DFT results

[DFT-HSE06] monoclinic HfO₂ (space group P2₁/c), migration of the In interstitial, path: the lowest for long-range travel within one plane, charge +3 (remark: a rival form or path lies close; not checked against measurements): migration volume ΔVm = ∂Em/∂P = 9.2 Å^3, biaxial strain sensitivity of the activation energy for migration, (001) plane, tension positive = -8 meV/%, strain coefficient of the migration energy under uniaxial tension along [100] = -54 meV/%
[CCSD(T)//ωB97X-D3(BJ)] gas-phase oxidative addition CoCp(CO) + NH3 → CoH(NH2)Cp(CO) (remark: the same calculation in ωB97M-V missed its lab check on transition metals' reaction enthalpies; a large T1 diagnostic): ΔH_rxn at 298 K = 7.3 kJ/mol
[rev-vdW-DF2//r2SCAN+rVV10] HfCl₄ adsorbed on α-cristobalite SiO₂(101) with 4.9 F per nm², 0.61 intact molecules per nm² (remark: not checked against measurements): binding energy to the surface (negative if bound) = -0.31 eV
[PBEsol + Boltzmann transport with a constant relaxation time] hexagonal Mg₂Ni (space group P6₂22), geometry optimized at the r²SCAN level (remark: the same calculation in r2SCAN missed its lab check on Hall coefficients for a constant mean free path; the mean Hall coefficient's sign depends on the scattering that is assumed): ordinary RH (B ∥ a, B → 0, 295 K) = 1.20 ×10⁻¹⁰ m³/C, weak-field ordinary Hall constant at 295 K for a c-axis field (positive if hole-like) = 0.506 ×10⁻¹⁰ m³/C, ordinary RH at 295 K (low-field limit, directional average, negative if electron-like) = 0.968 ×10⁻¹⁰ m³/C
[DFT-HSE06] substitutional defect Zr_Mo in an unsupported 2H-MoSe₂ sheet one monolayer thick (remark: not checked against measurements): formation energy of the neutral defect relative to bulk hcp Zr and bulk bcc Mo = -0.61 eV
[r2SCAN+rVV10] Si(111) capped by a monolayer of H, one on each topmost Si, etch step (*Si)2SiF2 + H2O2(g) → (*Si)SiF2(OH) + *Si(OH) (H2O2 breaking the Si-Si back bond; once the site has reacted with 1 HF), 1.15 nm² slab cell: ZPE(product) − ZPE(separated reactants) = 0.08 eV
[DFT-PBEsol] 6-atom Au cluster on bare distorted cubic TaN(100), most stable horizontal arrangement (remark: the thin slab's layers came apart, and that gain counts as binding; a soft, vacancy-free slab, unlike the real crystal): smallest Au-Au separation within the cluster = 2.77 Å, shortest distance to a surface Ta atom = 2.61 Å, cluster net charge from Bader analysis = -2.46 e, Σm_Hirshfeld over the cluster atoms (spin only) = 0.0 μB, cluster adhesion energy referenced to the unrelaxed gas-phase cluster in its supported shape (positive means bound) = 8.90 eV
[r2SCAN + T-matrix and Boltzmann transport] 3C-SiC (space group F-43m), Ni on Si's site, charge -1, 3 unpaired electrons, no free-carrier scattering, 1e20 defects/cm³ (remark: this method missed its lab check on dopants that give free carriers; the defect's scattering is probably a little low; leaves out scattering by the defect's spin or reorientation; may not be converged in the phonon mesh): κ_lat(200 K) = 395 W m⁻¹ K⁻¹, κ_lat(400 K) = 197 W m⁻¹ K⁻¹, κ_lat(600 K) = 137 W m⁻¹ K⁻¹
[DFT-r2SCAN] Al₀.₇₅Sc₀.₂₅N:Ge with compensating cation vacancies, layered hexagonal with the layers fixed flat, cation-site fractions 18.8% Ge and 6.25% vacant, relaxed lattice parameters and positions (zero stress), one Al₂₄Sc₁₂Ge₉N₄₈ SQS, no configurational averaging (remark: not checked against measurements): total energy difference with respect to the wurtzite phase = 166.9 meV per formula unit
[DFT-r2SCAN] OZn, interstitial H atom, defect charge of +1 (remark: rough, as an atom is too loosely held to be harmonic): bond-stretching force constant k between H and its nearest O neighbor = 46.8 eV/Å², bond-stretching force constant k between H and its nearest Zn neighbor = 0.7 eV/Å², bond-stretching force constant between hydrogen and each of its 2nd to 4th closest zinc atoms = 1.0 eV/Å²
[rev-vdW-DF2] Ti(CH3)2(NH3)Cp2 adsorbed on N/Ti-terminated TiN(100): max. Ti-C bond length (adsorbate) = 2.48 Å, longest C-C bond length in the adsorbate = 1.44 Å, length of the Ti–N bond in the adsorbed state = 2.25 Å
[HSE06 on r2SCAN+rVV10 geometries] Mn-doped monoclinic Hf₀.₅Zr₀.₅O₂ (P21/c) with Mn on 6.25% of cation sites and charge-compensating vacancies on 3.12% of O sites, relaxed lattice parameters and positions (zero stress), one Hf₁₅Zr₁₅Mn₂O₆₂ SQS, no configurational averaging (remark: not checked against measurements): HOMO energy relative to the polar Pca2_1 phase, anion-aligned = -0.05 eV, conduction-band-minimum shift from the polar Pca21 phase's value, anion-aligned = 0.18 eV
[ωB97M(2)//PBE0-D3(BJ)] the gas-phase reaction MoOCl4 + SiH4 → Mo(O)HCl3 + SiH3Cl (remark: not checked against measurements): apparent enthalpy barrier of the single step at 298 K, relative to infinitely separated reactants = 74.1 kJ/mol
[PBE0-D3(BJ)] gaseous MnCp(CO)2(N2): shortest Mn-C distance, centre to ligand = 1.779 Å, d_max(Mn-C), center to ligand = 2.145 Å, r(Mn-N) between the central atom and the ligand = 1.845 Å, IAO partial charge of the central Mn atom = 0.59 e, net Bader charge on the Mn center = 0.99 e
[rev-vdW-DF2] gaseous Zn2(C11H17)2 (C11H17 has SMILES CCc1c(C)c(C)[c-](C)c1C), from the crystal with space group P-1, 2 formula units per primitive cell: dipole moment = 0.27 D, mean r(Zn–C) = 2.279 Å, mean Zn-Zn bond length = 2.270 Å
[r2SCAN+rVV10] bare germanium (001) wafer surface, 2×1 reconstructed, reaction Sb (adatom) + Ge (top layer) → Sb (top layer) + Ge (adatom) (incorporation of an adatom), in-plane supercell area 2.56 nm² (remark: not checked against measurements): E_inc (negative = favorable) = -0.26 eV